First-principles data

- SnMn3SeO8 (Fdd2, No. 43): PBE+U a 5.287 Å, b 10.02 Å, cell parameter along the c axis 27.62 Å